Task: estimate the r2SCAN meta-GGA result for Ba1 Nb2 O6 Sr1 (Fm-3m).
Answer: net magnetic moment μ 0.0 Bohr magnetons per atom